First-principles data

sublimation Cu(O2CtBu)(s) → Cu(O2CtBu)(g), chain-like P-1 structure with a 10-formula-unit primitive cell
functional: r2SCAN+rVV10//rev-vdW-DF2
remark: the same calculation in rev-vdW-DF2 missed its lab check on differences between like compounds
static sublimation energy (no vibrations): 303.5 kJ/mol
sublimation enthalpy at 298 K (estimated as the static energy minus 2RT): 298.5 kJ/mol

Al(CH3)3 adsorbed on Ru(0001)
functional: RPBE//rev-vdW-DF2
remark: the same calculation in rev-vdW-DF2 missed its lab check; some starts fell apart, so it may be short-lived
adsorption energy (negative if bound): -0.36 eV
formation energy (against Al(s), CH4(g) and H2(g)): 1.75 eV

GaInZnO4 [R3m], nitrogen substitutional on oxygen, ordered structure, O site coordinated by 3 Ga and 1 Zn, neutral charge state, 1 unpaired electron, defect concentration 1×10²⁰ cm⁻³
functional: HSE06 (partly with r2SCAN force constants) + T-matrix and Boltzmann transport
remark: the same calculation in r2SCAN missed its lab check; leaves out scattering by the defect's spin or reorientation; the real, disordered material conducts heat much less well
mean phonon-defect scattering rate (0.5 THz): 0.00089 ns⁻¹
mean phonon-defect scattering rate (1 THz): 0.018 ns⁻¹
mean phonon-defect scattering rate (1.5 THz): 0.11 ns⁻¹
mean phonon-defect scattering rate (2 THz): 0.46 ns⁻¹
mean phonon-defect scattering rate (3 THz): 14 ns⁻¹
mean phonon-defect scattering rate (4 THz): 5.9 ns⁻¹

alpha-AlF3, interstitial nitrogen atom
functional: r2SCAN with HSE06 band edges
remark: a lower state may be missing; the guest may have taken a host atom's site; a further charge may be stable
lowest stable charge: -3 e

gaseous C6F12O, name: perfluoro(2-methyl-3-pentanone)
functional: binary-encounter-Bethe (BEB) theory on Hartree-Fock orbitals with an ωB97M-V threshold
remark: not checked against measurements
electron energy at the peak of the ionization cross section: 126 eV

vacuum-separated ZrO2 (010) slab containing 6 cation planes and constructed from the antipolar orthorhombic structure (space group Pbca), indexed using lattice parameters 10.1, 5.3 and 5.1 Å, applied biaxial strain of +1.5%, nothing adsorbed
functional: r2SCAN+rVV10
remark: not checked against measurements
mean bond length of O bound to 2 cations (at the surface): 1.97 Å
mean Bader charge of O bound to 2 cations (at the surface): -1.22 e
mean bond length of O bound to 3 cations (at the surface): 2.11 Å
mean Bader charge of O bound to 3 cations (at the surface): -1.34 e
mean bond length of O bound to 4 cations (at the surface): 2.29 Å
mean Bader charge of O bound to 4 cations (at the surface): -1.39 e

non-crystalline In–Ga–Zn oxide with [In]:[Ga]:[Zn] = 2:1:3, metal with a share of the trapped electrons at an O vacancy (charge 0)
functional: LAK on r2SCAN geometries
remark: such values missed their lab check, which had only other elements; a learned potential made the glass; some sites may ionize in a larger cell; some sites include a lasting rearrangement of the glass
size of the quadrupole coupling C_Q of ¹¹⁵In (mean over 8 sites where that is In): 274 MHz
size of the quadrupole coupling C_Q of ¹¹⁵In (lowest of 8 sites where that is In): 187 MHz
size of the quadrupole coupling C_Q of ¹¹⁵In (highest of 8 sites where that is In): 461 MHz
scatter (1σ) of the size of the quadrupole coupling C_Q of ¹¹⁵In (over 8 sites where that is In): 95 MHz
size of the quadrupole coupling C_Q of ¹¹⁵In (mean over the 3 sites where it's bonded to 3 O): 312 MHz
size of the quadrupole coupling C_Q of ¹¹⁵In (mean over the 3 sites where it's bonded to 5 O): 235 MHz

(0001)-oriented alpha-quartz SiO2 substrate with 9.7 geminal surface hydroxyls per nm², ordered monolayer of the aminosilane C14H16F17NSi (O-H* + R-SiMe2(NMe2) → O-SiMe2R* + HNMe2, R = 1H,1H,2H,2H-perfluorodecyl), surface density 1.95 molecules per nm², 2 in each cell
functional: optB88-vdW on rev-vdW-DF2 geometries
remark: this kind of calculation missed its lab check; such changes were mostly too negative
change in work function on coating (the step in the vacuum level, with no band bending): -0.22 eV

hydroxylated monoclinic HfO2(-111), with 2.3 terminal OH and 2.3 bridging OH per nm², reaction O-H* + SiMe3(NMe2) → O-SiMe3* + HNMe2 (first ligand exchange), 1.31 nm² cell
functional: RPBE//r2SCAN+rVV10
remark: r2SCAN+rVV10 missed its lab check on barriers; other bonds change too; the barrier may be largely the molecule's release from another site
activation barrier (from the adsorbed state): 0.65 eV
transition-state energy (relative to the separated reactants): 1.28 eV
reverse barrier (from the adsorbed products): 1.16 eV
overall barrier (largest rise from any state to a later one, desorption included): 1.28 eV

bare W(110), reaction Ta(NtBu)(NMe2)3 → Ta(NtBu)(NMe2)2* + NMe2* (Ta(NtBu)(NMe2)3 = (tert-butylimido)tris(dimethylamido)tantalum), 1.13 nm² cell
functional: r2SCAN+rVV10
Ta-N distance at the transition state (a bond that the reaction breaks): 3.12 Å
lower bound on the transition state's imaginary frequency: 48 cm-1

intermediate in the aqueous cleavage of the Ge-Si bond of Ge(SiH3)F2-SiH3 (a cluster model of SiGe) by water, 3 further explicit waters, in pure water, direct path with no adduct; at this point: with the bond broken and a new group on the center
functional: ωB97M-V/SMD//B3LYP-D4
intrinsic atomic orbital charge on the central Ge: 1.42 e
intrinsic atomic orbital charge on the leaving Si: -0.20 e
Ge-O Wiberg bond order (new bond): 0.81

amorphous Ga-Zn-O with Ga:Zn = 5:1, O atom (bonded to 3 Ga; 3.96 Å from the defect) at an O vacancy (charge 0; the missing O was bonded to 2 Ga and 2 Zn; nearest metals Zn at 1.6 Å, Ga at 1.6 Å, Zn at 2.2 Å, Ga at 2.3 Å and Ga at 3.2 Å)
functional: r2SCAN
remark: not checked against measurements; a learned potential made the glass; with the core hole its sign may differ
initial-state O 1s binding-energy shift (relative to its element's mean in the defect-free film): -0.25 eV
initial-state O 1s binding-energy shift (relative to the same atom without the defect): -0.02 eV

4H-SiC [P63mc], Sc on Si's site, in its lowest form at each charge
functional: DD-r2SCAN
remark: not checked against measurements
relaxation volume (charge 0): 9.2 Å³
slope of the formation energy with tensile biaxial strain in the (001) plane (charge 0): -289 meV/%
slope of the formation energy with tensile strain under uniaxial stress along [100] (charge 0, minimum over orientations): -121 meV/%
slope of the formation energy with tensile strain under uniaxial stress along [100] (charge 0, maximum over orientations): -112 meV/%

amorphous Si4O5N2 network, one He atom
functional: rev-vdW-DF2 on r2SCAN+rVV10 geometries
remark: not checked against measurements; a learned potential made the glass
barrier to permeation (highest point of the easiest path through the glass, relative to the free gas, median over 5 cells): 0.41 eV
barrier to diffusion (highest point of the easiest path through the glass, relative to the lowest site, median over 5 cells): 0.47 eV

clean (100)-oriented TiN surface, reaction [C4H9O3P]H* + HfCl4 → [C4H9O3P]HfCl3* + HCl at a full inhibitor layer of butylphosphonic acid (bound by BuPO3H2 → PC4H10O3* + ½ H2; 5.6 per nm²), less one molecule per cell,, in-plane cell area 1.78 nm², pressure of the gas 10 Pa
functional: transition-state theory on rev-vdW-DF2//r2SCAN+rVV10
remark: not checked against measurements; an unconfirmed saddle; the separated products may be too high; with estimated vibrations
log10 of the net rate per site in s⁻¹, ignoring competing reactions (150 °C): -19.4
log10 of the net rate per site in s⁻¹, ignoring competing reactions (250 °C): -15.9
log10 of the net rate per site in s⁻¹, ignoring competing reactions (350 °C): -13.5

the gas-phase reaction SiBr4 → SiBr3 + Br
functional: ωB97M(2)//PBE0-D3(BJ)
reaction enthalpy at 298 K: 370.0 kJ/mol

electron-induced dipolar dissociation of gaseous Mo(NH2)3 into Mo(NH2)2⁺ and NH2⁻
functional: B2GP-PLYP-D3(BJ)//ωB97X-D3(BJ)
remark: not checked against measurements
thermochemical threshold energy at 0 K: 9.76 eV

Zn3Ni2Si [Fd-3m], r2SCAN-relaxed structure
functional: PBEsol + Boltzmann transport with a constant mean free path
remark: the same calculation in r2SCAN missed its lab check
ordinary weak-field Hall coefficient at 295 K (negative if electron-like): 2.19 ×10⁻¹⁰ m³/C

the gas-phase ligand exchange WF6 + SiH2I2 → WF5I + SiH2FI
functional: PW6B95-D3(BJ)//ωB97X-D3(BJ)
remark: not checked against measurements
reaction enthalpy at 298 K: -0.2 kJ/mol

layered hexagonal GaN constrained to remain unbuckled with Sc/(total cations) = 50% and the dopants filling entire cation rows along the c direction, fully relaxed Ga24Sc24N48 supercell
functional: r2SCAN+rVV10
volume per cation site: 24.17 Å³
c/a ratio: 1.281

gas-phase reaction B(OMe)3 + NH3 → B(NH2)(OMe)2 + MeOH
functional: transition-state theory on CCSD(T)//PBE0-D3(BJ)
remark: not checked against measurements; the barrier from the reactants' complex may be much higher
log10 of the rate per molecule in s⁻¹ under 100 Pa of the co-reactant (200 °C): -9.7
log10 of the rate per molecule in s⁻¹ under 100 Pa of the co-reactant (300 °C): -7.5
log10 of the rate per molecule in s⁻¹ under 100 Pa of the co-reactant (400 °C): -6.0

C54 TiSi2(001)-on-C54 TiSi2(001) contact with 3.4 × 10¹⁴ atoms cm⁻² of interfacial chlorine, named from the bottom of the stack upward, close-packed rows mutually parallel, a and c taken as the shortest and longest axes
functional: r2SCAN
remark: this method missed its lab check; an idealized interface; the parted faces rebuild; it has moments that may be an artifact
work of separation (at the weakest cut): 1.88 J/m²

a free-standing (110) film of 2 cation layers cut from non-polar orthorhombic (Pbcn) Hf0.5Zr0.5O2, indexed on a 5.0 × 5.7 × 5.2 Å cell, Hf and Zr in alternate planes, bare
functional: r2SCAN+rVV10
remark: not checked against measurements; the film left that phase as it relaxed, and what it became depends on the search
mean bond length of O bound to 2 cations (at the surface): 1.98 Å
mean Bader charge of O bound to 2 cations (at the surface): -1.24 e
mean bond length of O bound to 3 cations (at the surface): 2.13 Å
mean Bader charge of O bound to 3 cations (at the surface): -1.32 e
mean bond length of O bound to 4 cations (at the surface): 2.19 Å
mean Bader charge of O bound to 4 cations (at the surface): -1.36 e

non-polar Pbcn phase of HfO2 with 6.25% of the cations replaced by Al and 1.56% of the O sites vacant for charge compensation, -3% biaxial strain relative to the polar phase's (001) plane, lowest-energy orientation for this phase, one Hf30Al2O63 SQS cell
functional: r2SCAN
remark: not checked against measurements
shortest edge of the pseudocubic cell: 4.860 Å
middle edge of the pseudocubic cell: 5.086 Å
longest edge of the pseudocubic cell: 5.759 Å

otherwise H-terminated Ge(110), reaction Si2H6(g) → SiH3* + SiH3* (dissociative adsorption) at two bonded surface atoms (bare Ge and bare Ge), slab model with a 1.36 nm² lateral cell
functional: transition-state theory on HSE06-D3(BJ)//r2SCAN+rVV10 with a CCSD(T) cluster correction
remark: r2SCAN+rVV10 missed its lab check on barriers
log10 of the rate of crossing the barrier in s⁻¹ (from the gas at 1 Torr, per free site, 300 °C): -3.3
log10 of the rate of crossing the barrier in s⁻¹ (from the gas at 1 Torr, per free site, 400 °C): -2.6
log10 of the rate of crossing the barrier in s⁻¹ (from the gas at 1 Torr, per free site, 500 °C): -2.0
log10 of the rate constant of crossing the barrier in s⁻¹ (from the adsorbed state, 300 °C): 3.5
log10 of the rate constant of crossing the barrier in s⁻¹ (from the adsorbed state, 400 °C): 4.7
log10 of the rate constant of crossing the barrier in s⁻¹ (from the adsorbed state, 500 °C): 5.6

InLa2Si2 [Pbam], r²SCAN geometry, c < a < b setting
functional: HSE06
mean Fermi velocity: 5.32 ×10⁵ m/s

non-crystalline In–Ga–Zn oxide with [In]:[Ga]:[Zn] = 1:3:6, Zn atom (bonded to 3 O and 1 H; to 4 O without the defect; 1.72 Å from the defect) at an O vacancy holding two H (charge 0; as two H on metals; the missing O was bonded to 1 Ga and 3 Zn; nearest metals Zn at 2.0 Å, Zn at 2.1 Å, Ga at 2.6 Å, Zn at 2.8 Å and Zn at 3.3 Å)
functional: r2SCAN
remark: not checked against measurements; a learned potential made the glass; with the core hole its sign may differ
initial-state Zn 1s binding-energy shift (relative to its element's mean in the defect-free film): -0.07 eV
initial-state Zn 1s binding-energy shift (relative to the same atom without the defect): 0.15 eV

O-site vacancy in the amorphous phase of Ga2O3
functional: HSE06 + transition-state theory with r2SCAN prefactors
remark: a learned potential made the glass; not checked against measurements
standard deviation over samples of the activation energy of the defect's diffusivity (charge +2, 100 to 400 °C): 0.26 eV

nitrogen at the coincidence-lattice interface of iridium (111) with the tantalum-terminated (0001) face of WC-type TaN, 1 solute per 1.02 nm², 16:13 surface unit cell match, twist angle 13.9°, TaN strain 2.7% and 2.7%
functional: r2SCAN
remark: this method missed its lab check; an idealized interface, with no sites tried inside the TaN; the host has moments that may be an artifact; the conductor would break within itself first
Rice-Wang change in the work of separation per solute atom (negative if embrittling) (solute on the TaN fracture surface): -2.79 eV
change in the work of separation per area (solute on the TaN fracture surface): -0.44 J/m²

Al2O3 [R-3c], corundum-type structure, in compression along [0001], other stresses relaxed
functional: r2SCAN
remark: past the first instability in r2SCAN
strain energy (at 24% compressive strain): 808.2 meV/atom
strain energy (at 26% compressive strain): 961.9 meV/atom
strain energy (at 28% compressive strain): 1133.3 meV/atom
strain energy (at 30% compressive strain): 1324.9 meV/atom

gas-phase reaction (CH3)2NNH2 → CH3NCH2 + NH3
functional: r2SCAN-D4//PBE0-D3(BJ)
remark: not checked against measurements
reaction enthalpy at 298 K: -40.8 kJ/mol

the reaction CCHCHCHC* → CCHCHCC* + H* on Al/Rh-terminated RhAl(110)
functional: RPBE//rev-vdW-DF2
remark: not checked against measurements
reaction energy (each species adsorbed separately): 0.69 eV